{"compound": "an isolated pair of neutral Br and Os atoms", "system": "lowest electronic state found, relative to the separate atoms", "method": "scalar-relativistic Hartree-Fock", "remark": "not checked against measurements; lacks spin-orbit coupling, which matters here", "V(r = 1.1 Å) [eV]": 138.9, "V(r = 1.2 Å) [eV]": 89.07, "V(r = 1.3 Å) [eV]": 57.31, "V(r = 1.4 Å) [eV]": 36.84, "V(r = 1.5 Å) [eV]": 23.21, "V(r = 1.6 Å) [eV]": 14.26}
{"compound": "isolated neutral Co–Lu atom pair", "system": "lowest electronic state found, relative to the separate atoms", "method": "scalar-relativistic MP2", "remark": "not checked against measurements; less sure, as one determinant describes the pair poorly", "V(r = 0.8 Å) [eV]": 363.6, "V(r = 0.9 Å) [eV]": 203.9, "V(r = 1 Å) [eV]": 116.7, "V(r = 1.1 Å) [eV]": 66.64}
{"compound": "isolated neutral S–Tl atom pair", "system": "lowest electronic state found, relative to the separate atoms", "method": "scalar-relativistic LDA", "remark": "not checked against measurements; lacks spin-orbit coupling, which matters here", "V(r = 1.6 Å) [eV]": 7.217, "V(r = 1.8 Å) [eV]": 0.091, "V(r = 2 Å) [eV]": -2.780, "V(r = 2.2 Å) [eV]": -3.693}
{"compound": "isolated neutral O–V atom pair", "system": "lowest electronic state found, relative to the separate atoms", "method": "scalar-relativistic ωB97M-V", "remark": "not checked against measurements", "V(r = 0.4 Å) [eV]": 801.8, "V(r = 0.45 Å) [eV]": 586.6, "V(r = 0.5 Å) [eV]": 426.7, "V(r = 0.6 Å) [eV]": 224.0, "V(r = 0.7 Å) [eV]": 117.8, "V(r = 0.8 Å) [eV]": 63.07}
{"compound": "an isolated pair of neutral F and Cs atoms", "system": "lowest electronic state found, relative to the separate atoms", "method": "scalar-relativistic ωB97M-V", "remark": "not checked against measurements", "V(r = 0.5 Å) [eV]": 959.3, "V(r = 0.6 Å) [eV]": 553.3, "V(r = 0.7 Å) [eV]": 341.5, "V(r = 0.8 Å) [eV]": 212.7, "V(r = 0.9 Å) [eV]": 129.2, "V(r = 1 Å) [eV]": 77.33}
{"compound": "isolated neutral Na–Tl atom pair", "system": "lowest electronic state found, relative to the separate atoms", "method": "scalar-relativistic PBE0", "remark": "not checked against measurements", "V(r = 0.25 Å) [eV]": 8499.8, "V(r = 0.3 Å) [eV]": 5462.0, "V(r = 0.35 Å) [eV]": 3689.3, "V(r = 0.4 Å) [eV]": 2587.4, "V(r = 0.45 Å) [eV]": 1858.7, "V(r = 0.5 Å) [eV]": 1356.6}
{"compound": "isolated neutral Ni–Bi atom pair", "system": "lowest electronic state found, relative to the separate atoms", "method": "scalar-relativistic CCSD(T)", "remark": "not checked against measurements", "V(r = 0.8 Å) [eV]": 505.2, "V(r = 0.9 Å) [eV]": 312.7}
{"compound": "isolated neutral N–Si atom pair", "system": "lowest electronic state found, relative to the separate atoms", "method": "scalar-relativistic ωB97M-V", "remark": "not checked against measurements", "V(r = 0.4 Å) [eV]": 506.4, "V(r = 0.45 Å) [eV]": 365.9, "V(r = 0.5 Å) [eV]": 270.6, "V(r = 0.6 Å) [eV]": 158.1, "V(r = 0.7 Å) [eV]": 99.33, "V(r = 0.8 Å) [eV]": 64.23}
{"compound": "an isolated pair of neutral Na and As atoms", "system": "lowest electronic state found, relative to the separate atoms", "method": "scalar-relativistic MP2", "remark": "not checked against measurements", "V(r = 0.2 Å) [eV]": 6959.6, "V(r = 0.25 Å) [eV]": 4422.6, "V(r = 0.3 Å) [eV]": 2898.8, "V(r = 0.35 Å) [eV]": 1966.3, "V(r = 0.4 Å) [eV]": 1375.4, "V(r = 0.45 Å) [eV]": 990.7}
{"compound": "isolated neutral Cr–Rb atom pair", "system": "lowest electronic state found, relative to the separate atoms", "method": "scalar-relativistic PBE0", "remark": "not checked against measurements", "V(r = 0.6 Å) [eV]": 852.0, "V(r = 0.7 Å) [eV]": 511.6, "V(r = 0.8 Å) [eV]": 312.1, "V(r = 0.9 Å) [eV]": 192.8, "V(r = 1 Å) [eV]": 123.6, "V(r = 1.1 Å) [eV]": 80.41}
{"compound": "isolated neutral Cr–In atom pair", "system": "lowest electronic state found, relative to the separate atoms", "method": "scalar-relativistic r2SCAN", "remark": "not checked against measurements", "V(r = 0.25 Å) [eV]": 11886.0, "V(r = 0.3 Å) [eV]": 7637.2, "V(r = 0.35 Å) [eV]": 5140.7, "V(r = 0.4 Å) [eV]": 3591.5, "V(r = 0.45 Å) [eV]": 2593.3, "V(r = 0.5 Å) [eV]": 1921.4}
{"compound": "isolated neutral Cl–Tl atom pair", "system": "lowest electronic state found, relative to the separate atoms", "method": "scalar-relativistic Hartree-Fock", "remark": "not checked against measurements", "V(r = 0.3 Å) [eV]": 8044.5, "V(r = 0.35 Å) [eV]": 5433.4, "V(r = 0.4 Å) [eV]": 3781.0, "V(r = 0.45 Å) [eV]": 2691.0, "V(r = 0.5 Å) [eV]": 1962.1, "V(r = 0.6 Å) [eV]": 1116.1}
{"compound": "isolated neutral Ru–Tl atom pair", "system": "lowest electronic state found, relative to the separate atoms", "method": "scalar-relativistic Hartree-Fock", "remark": "not checked against measurements; lacks spin-orbit coupling, which matters here", "V(r = 1.1 Å) [eV]": 191.0, "V(r = 1.2 Å) [eV]": 127.1, "V(r = 1.3 Å) [eV]": 85.62, "V(r = 1.4 Å) [eV]": 58.38, "V(r = 1.5 Å) [eV]": 40.24, "V(r = 1.6 Å) [eV]": 27.28}
{"compound": "isolated neutral Br–Ba atom pair", "system": "lowest electronic state found, relative to the separate atoms", "method": "scalar-relativistic PBE0", "remark": "not checked against measurements", "V(r = 1.3 Å) [eV]": 80.87, "V(r = 1.4 Å) [eV]": 56.51, "V(r = 1.5 Å) [eV]": 39.17, "V(r = 1.6 Å) [eV]": 26.56, "V(r = 1.8 Å) [eV]": 11.11, "V(r = 2 Å) [eV]": 3.057}
{"compound": "isolated neutral Te–Os atom pair", "system": "lowest electronic state found, relative to the separate atoms", "method": "scalar-relativistic r2SCAN", "remark": "not checked against measurements; lacks spin-orbit coupling, which matters here", "V(r = 2 Å) [eV]": -0.473, "V(r = 2.2 Å) [eV]": -2.867}
{"compound": "isolated neutral Rh–Sb atom pair", "system": "lowest electronic state found, relative to the separate atoms", "method": "scalar-relativistic ωB97M-V", "remark": "not checked against measurements", "V(r = 0.8 Å) [eV]": 637.0, "V(r = 0.9 Å) [eV]": 400.5, "V(r = 1 Å) [eV]": 258.1, "V(r = 1.1 Å) [eV]": 168.1, "V(r = 1.2 Å) [eV]": 108.7, "V(r = 1.3 Å) [eV]": 69.52}